Simulation summary

1. HCN(ads) → CN(ads) + H(ads) on the Pt(111) surface: harmonic transition-state theory on r²SCAN+rVV10//rev-vdW-DF2 (remark: the same calculation in rev-vdW-DF2 missed its lab check on barriers) log10 of the forward rate constant in s⁻¹ (200 °C) 5.5, log10 of the forward rate constant in s⁻¹ (300 °C) 6.9, log10 of the forward rate constant in s⁻¹ (400 °C) 7.9, log10 of the backward rate constant in s⁻¹ (300 °C, per site at unit coverages) 4.3, log10 of the reaction probability per collision from the gas (300 °C) 0.0
2. atomic F overlayer on the Si-terminated (021) facet of ZrSi₂, axes c < a < b, 9.8 F atoms/nm²: r²SCAN+rVV10 on rescaled rev-vdW-DF2 geometries (remark: the same calculation in rev-vdW-DF2 missed its lab check on pure metals) mean adsorption energy per F atom (F taken from gaseous HF minus ½ H2, negative if exothermic) -1.40 eV
3. 3C-silicon carbide (F4̄3m), Au on the Si site, M_tot = 2 μ_B at q = -1, M_tot = 1 μ_B at q = -2: DD-r²SCAN (remark: the spin is unsure; such values missed their lab check) vertical photoionization energy (electron release from charge -2) 0.51 eV, vertical emission energy if radiative (hole capture at charge -2) 2.09 eV, vertical photoionization energy (hole release from charge -1) 2.60 eV
4. polar Pca2₁ phase of Hf₀.₅Zr₀.₅O₂ with 6.25 cat.% Sr and 12.5 cat.% Ta, fully relaxed, one Hf₁₃Zr₁₃Ta₄Sr₂O₆₄ SQS, uniform switching through the tetragonal P4_2/nmc structure: DFT (LDA) (remark: the same calculation in r2SCAN+rVV10 missed its lab check; real films switch at far lower fields) intrinsic coercive field from the path's steepest slope (forward) 8.4 MV/cm, intrinsic coercive field from the path's steepest slope (backward) 14.1 MV/cm
5. wurtzite Al₀.₈₆B₀.₁₄N(0001) film sandwiched between two Pt(111) electrodes under short-circuit boundary conditions, 8 cation monolayers, ordered supercell with zigzag chains of the less abundant cation, fcc Pt strained to match the film in-plane, atomically abrupt single-domain model, interface at the tail of P: r²SCAN+rVV10 (remark: not checked against measurements; an electrode reconstructed) areal density of contacts from the film's N to the electrode's Pt 12.6 per nm², shortest length of contacts from the film's N to the electrode's Pt 2.10 Å, mean length of contacts from the film's N to the electrode's Pt 2.17 Å, areal density of contacts from the film's Al to the electrode's Pt 16.1 per nm², shortest length of contacts from the film's Al to the electrode's Pt 2.65 Å, mean length of contacts from the film's Al to the electrode's Pt 2.90 Å
6. reaction Ti(N(CH3)2)2Cl2* → Ti(CH3NCH2)(N(CH3)2)Cl2* + H* on Si-terminated C54-TiSi2(111) precovered with 17.6 Ti per nm², 1.36 nm² surface supercell: rev-vdW-DF2 (remark: this method missed its lab check on clean surfaces' barriers) energy of the transition state relative to the gas-phase reactant -4.20 eV, energy of the transition state less that on the clean surface, both relative to the gas -3.69 eV
7. H2 adsorbed on Ir(211) precovered with 2.2 (Cp) per nm², 1.82 nm² cell: rev-vdW-DF2 (remark: it may split as it lands) H-H bond length within the adsorbate 0.76 Å
8. gaseous SbH(NEtMe)2⁻, doublet, anion of: bis(ethylmethylamido)hydridoantimony: ωB97X-D3(BJ) (remark: the ion is at best metastable) Hirshfeld charge on the Sb atom 0.04 e, Hirshfeld charge on the lone H on the central Sb -0.09 e, Hirshfeld charge on each ethylmethylamido ligand -0.47 e, Hirshfeld spin population on the Sb atom 0.64, Hirshfeld spin population on the lone H on the central Sb 0.01, Hirshfeld spin population on each ethylmethylamido ligand 0.17
9. zinc blende ZnO with Se on 8.33% of the anion sites, stress-free, Zn48O44Se4 cell: HSE06 on r²SCAN+rVV10 geometries (remark: this method missed its lab check) computed band gap (counting any defect levels) 1.74 eV
10. reaction Ni(tmeda)Cl2* + Si* → Ni(tmeda)Cl* + SiCl* on Ni/Si-terminated NiSi(010) (axes b < a < c), tmeda: tetramethylethylenediamine: optB88-vdW//rev-vdW-DF2 (remark: the same calculation in rev-vdW-DF2 missed its lab check; a lower minimum lies just before the saddle; only an estimate, as no saddle converged; further bonds break past the saddle) activation barrier from the separately adsorbed reactants 0.10 eV
11. SiO₂-capped Si₀.₇₅Ge₀.₂₅(110) pseudomorphically strained to silicon, Si atom (bonded to 3 Si at 2.35 to 2.37 Å; 0.0 Å from the defect's centre; 0.6 Å into the Si0.75Ge0.25 from the interface) at a Si dangling bond (backed by three Si, a centre of the Pb family) (charge -1; 0.6 Å into the Si0.75Ge0.25 from the interface) in a stack: PBEsol ΔSCF on HSE06 geometries (remark: atoms' shifts narrowly missed their lab check; one small model of the interface; the frozen core made Si's shifts 12% too large in test molecules) core-level Si 2p binding-energy shift (relative to the mean line inside the Si0.75Ge0.25 without the defect) -1.32 eV, initial-state part of the Si 2p shift (relative to the mean line inside the Si0.75Ge0.25 without the defect) -1.38 eV, final-state (screening) part of the Si 2p shift (relative to the mean line inside the Si0.75Ge0.25 without the defect) 0.06 eV
12. Al₃YN₄ (Cm), Be on the Al site, ordered alloy, Wyckoff position 2a, coordinated by 4 N at an average distance of 1.92 Å: r²SCAN with HSE06 band edges (remark: the carriers may be the host's own; a charge may not be stable; the host's gap may be too narrow; this method missed its lab check) transition level above valence band (+3/+2) 0.32 eV, transition level below conduction band (+3/+2) 3.39 eV